{"formula": "YMg₆Hf", "sg": "Cmmm", "xc": "DFT-r2SCAN", "nearest neighbours (Mg–Mg) [Å]": 3.03, "nearest neighbours (Mg–Hf) [Å]": 3.08, "nearest neighbours (Y–Mg) [Å]": 3.13}
{"formula": "EuMgNiH₄", "sg": "P2₁3", "xc": "DFT-r2SCAN", "nearest neighbours (Ni–H) [Å]": 1.58, "nearest neighbours (Mg–H) [Å]": 2.12, "nearest neighbours (Eu–H) [Å]": 2.46}
{"formula": "Y3Cr8Al28", "sg": "C2/m", "xc": "DFT-r2SCAN", "nearest neighbours (Cr–Al) [Å]": 2.58, "nearest neighbours (Al–Al) [Å]": 2.60, "nearest neighbours (Y–Al) [Å]": 3.14}
{"formula": "CrRh₂S₄", "sg": "P4₁22", "xc": "DFT-r2SCAN", "nearest neighbours (Rh–S) [Å]": 2.27, "nearest neighbours (Cr–S) [Å]": 2.38}